Calculated properties

Within r²SCAN, the N-H pair (N_O–H_i) in monoclinic hafnium oxide [P2_1/c, No. 14] (on the O site with 4 Hf neighbours at a mean 2.20 Å, net spin 1 μB at charge -1 and 0 μB at charge -2, in a metastable form at charge -1) (remark: one charge is never the lowest (negative U); the pair isn't bound at some charges; the host also self-traps holes; such values missed their lab check) is found to have an emission bandwidth at 0 K for hole capture by a center of charge -2 of 0.50 eV.
A substitutional Os impurity at the Si site (Os_Si) in alpha-quartz silica [P3_221, No. 154] (net spin 2 μB at charge -2 and 3 μB at charge -3) was studied in DD-r²SCAN (remark: a lower electronic state was found; an unsure charge correction; such values missed their lab check), where its emission bandwidth at 0 K for hole capture by a center of charge -3 equals 0.59 eV.
An Ir interstitial (Ir_i) in 4H-silicon carbide (net spin 0 μB at charge +1 and 1 μB at charge 0) was studied in HSE06 (remark: such values missed their lab check), where its emission linewidth at 0 K for electron capture by the +1 charge state equals 0.29 eV and its emission bandwidth at 0 K for hole capture by a center of charge 0 equals 0.34 eV.
Within HSE06, a N monovacancy (V_N) in beta-silicon nitride (on the N site with 3 Si neighbours at a mean 1.74 Å, net spin 0 μB at charge -1 and 1 μB at charge -2, in a metastable form at charge -2) (remark: such values missed their lab check) is found to have an emission bandwidth at 0 K for hole capture by a center of charge -2 of 0.61 eV.
Within DD-r²SCAN, substitutional S (S_Si) in silicon (net spin 1 μB at charge +1 and 0 μB at charge 0) (remark: such values missed their lab check) is found to have an emission linewidth at 0 K for electron capture by the +1 charge state of 0.06 eV and an emission bandwidth at 0 K for hole capture by a center of charge 0 of 0.06 eV.
Within HSE06, interstitial H in monoclinic ZrO2 [P21/c] (net spin 1 μB at charge 0 and 0 μB at charge -1, in a metastable form at charge 0) (remark: one charge is never the lowest (negative U); such values missed their lab check) is found to have an emission linewidth at 0 K for electron capture by the 0 charge state of 0.63 eV.
The Sb-H pair (Sb_Si–H_i) in zinc-blende SiGe (an ordered alloy, net spin 0 μB at charge +2 and 1 μB at charge +1, in a metastable form at charge +1) was studied in HSE06 (remark: one charge is never the lowest (negative U); the pair isn't bound at some charges; such values missed their lab check), where its emission linewidth at 0 K for electron capture by the +2 charge state equals 0.09 eV and its emission bandwidth at 0 K for hole capture by a center of charge +1 equals 0.09 eV.
Within DD-r²SCAN, a substitutional Hg impurity at the Ga site (Hg_Ga) in gallium nitride (net spin 1 μB at charge 0 and 0 μB at charge -1) (remark: such values missed their lab check) is found to have an emission linewidth at 0 K for electron capture by the 0 charge state of 0.36 eV and an emission bandwidth at 0 K for hole capture by a center of charge -1 of 0.31 eV.